compound & space group & system & theory & remark & result \\
\hline
polar orthorhombic (Pca21) HfO2 with Mg on 3.12% of the cation sites and compensating vacancies on 1.56% of the O sites & - & (111) film at +2% biaxial strain, one quasi-random Hf31MgO63 cell, single domain, axis 1 the long one and 3 along the polarization as counted from fluorite & DFT-LDA & not checked against measurements & stiffness coefficient C44 80 GPa; stiffness coefficient C55 73 GPa; stiffness coefficient C66 113 GPa \\
wurtzite cadmium sulfide & - & Ti interstitial defect (Ti$_{\mathrm{i}}$) & r²SCAN+rVV10 with HSE06 band edges & not converged with the cell's size; a lower state may be missing; less sure for a partly filled d or f shell & trap level E$_{t}$ − E$_{v}$ (+/2+) 2.14 eV; trap depth E$_{c}$ − E$_{t}$ (+/2+) 0.09 eV \\
Al$_{3}$YN$_{4}$ & Cm & B interstitial defect (B$_{\mathrm{i}}$), ordered alloy & r2SCAN meta-GGA & the spin is unsure; a lower state may be missing & no. of unpaired e⁻ (charge +1) 0.0; no. of unpaired e⁻ (charge 0) 1; no. of unpaired e⁻ (charge -1) 0.0; no. of unpaired e⁻ (charge -2) 1; m$_{loc}$(B), q = 0, PAW-sphere projection 0.16 Bohr magnetons; m$_{loc}$(B), q = -2, PAW-sphere projection 0.14 Bohr magnetons \\
Ti$_{5}$Si$_{3}$ (pentatitanium trisilicide) & P6$_{3}$/mcm & Zn interstitial defect (Zn$_{\mathrm{i}}$) & optB86b-vdW on r²SCAN geometries & not checked against measurements & heat of solution of Zn from bulk zinc 1.11 eV \\